Calculated properties

Calculations on BaHfSnTe₅ (#7) with r2SCAN yield a ΔE_f of -0.93 eV/atom.

Calculations on Mg₃Pd₃In₃Sb₈ (#160) (no spin) with r²SCAN+rVV10 yield a ΔE_f of -0.37 eV/atom.

Calculations on C3S2 (Cmce) with r²SCAN+rVV10 yield a ΔE_f of 0.66 eV/atom.

With r²SCAN+rVV10, we obtain for NdAlBi₂ (#20) a ΔE_f of -0.56 eV/atom.

With r²SCAN+rVV10, we obtain for V₂O₅ (#11) a ΔE_f of -2.48 eV/atom. In experiments on V2O5 (Pmmn), the formation enthalpy is -373 kcal/mol (298 K).

With r2SCAN, we obtain for Cu4MoO5 (P4/nmm) a ΔE_f of -1.01 eV/atom.

With r2SCAN, we obtain for Sr₃WCr₂MnCu₂ (#164) a ΔE_f of 0.03 eV/atom.

Calculations on ZrSi3 (Pmma) with r2SCAN yield a ΔE_f of -0.45 eV/atom.